Calculated properties

## scheelite-type calcium molybdenum oxide [I41/a, tetragonal], +0.5% biaxial strain in the (110) plane
HSE06 results
lattice parameter c: 11.52 Å
mass per unit volume: 4.194 g/cm^3
mean nearest-neighbour (NN) spacing: 1.880 Å
smallest first-neighbour distance of oxygen: 1.762 Å
first-shell O bond distance (max.): 1.763 Å
out-of-plane strain ε⊥ for the (110) orientation: -0.350 %
experiment: unstrained CaMoO4 (scheelite, I41/a): a = 5.226, c = 11.43 Å (298 K, X-ray diffraction), density = 4.28 g/cm³

## Hf2S (dihafnium sulfide) [P63/mmc, hexagonal], -1.2% uniaxial strain along [11-20]
r2SCAN results
lattice parameter c: 11.77 Å
mass per unit volume: 11.17 g/cm^3
mean nearest-neighbour (NN) spacing: 2.623 Å
smallest first-neighbour distance of hafnium: 2.623 Å
first-shell Hf bond distance (max.): 2.631 Å
average lateral strain: 0.333 %
experiment: unstrained Hf2S (P63/mmc): density = 11 g/cm³ (x-ray); unstrained Hf2S (anti-2Ha-NbS2 type, P63/mmc): a = 3.37, c = 11.79 Å

## AsGa3N2 [P3m1, trigonal], +2% biaxial strain in the (10-10) plane
r2SCAN results
lattice parameter c: 17.50 Å
mass per unit volume: 5.740 g/cm^3
mean nearest-neighbour (NN) spacing: 2.063 Å
smallest first-neighbour distance of arsenic: 2.315 Å
first-shell As bond distance (max.): 2.531 Å
out-of-plane strain ε⊥ for the (10-10) orientation: -1.370 %

## BNbSe [R-3m, rhombohedral], +0.75% uniaxial strain along [1-100]
r²SCAN+D3(BJ) results
lattice parameter c: 29.62 Å
mass per unit volume: 6.726 g/cm^3
mean nearest-neighbour (NN) spacing: 2.295 Å
smallest first-neighbour distance of niobium: 2.428 Å
first-shell Nb bond distance (max.): 2.589 Å
average lateral strain: -0.140 %